{"formula": "Y2MoO6", "sg": "C2/c", "xc": "r2SCAN with independent particles and HSE06's gap, where absorption reaches 1 per μm", "remark": "0.58 eV above the gap", "photon energy at which absorption reaches 1 per μm [eV]": 4.22}
{"formula": "tetragonal HgF", "sg": "I4/mmm, no. 139", "xc": "r2SCAN+D4", "density [g/cm³]": 10.04, "energy above competing phases [meV/atom]": -103, "measured": "density 8.73 g/cm³ (given as specific gravity)"}
{"formula": "monoclinic Ta₁₂MoO₃₃", "sg": "C2, no. 5", "xc": "r2SCAN, from the elastic constants", "longitudinal sound speed of a polycrystal [km/s]": 6.35, "shear sound speed of a polycrystal [km/s]": 3.30, "Debye temperature from the elastic constants [K]": 446}
{"formula": "orthorhombic HfZr₂Zn", "sg": "Cmcm, no. 63", "xc": "Meep, on r2SCAN", "wire-grid extinction ratio at 365 nm [dB]": 25.6, "wire-grid transmittance at 365 nm [%]": 66}
{"formula": "orthorhombic InAsS", "sg": "Pnma, no. 62", "case": "(001) slab", "xc": "LDA", "ionization potential [eV]": 5.4}
{"formula": "triclinic Ag₅Au₄Sn", "sg": "P1̄, no. 2", "case": "(201) slab", "xc": "r²SCAN", "surface energy [J/m²]": 0.8}
{"formula": "trigonal Ti₂SnO₆", "sg": "P3̄1m, no. 162", "xc": "r2SCAN+rVV10", "net moment [μB per atom]": 0.0}
{"formula": "trigonal HgCrTeO₆", "sg": "P312, no. 149", "case": "temperature: 300", "xc": "Boltzmann equation in the hybrid HSE06", "remark": "without scattering by spins", "mean lattice thermal conductivity in HSE06 at 300 K [W/(m K)]": 5.29, "lattice thermal conductivity in its worst direction at 300 K by the Boltzmann equation in HSE06 [W/(m K)]": 2.69, "ratio of the best direction's lattice thermal conductivity to the worst's at 300 K by the Boltzmann equation in HSE06": 2.94}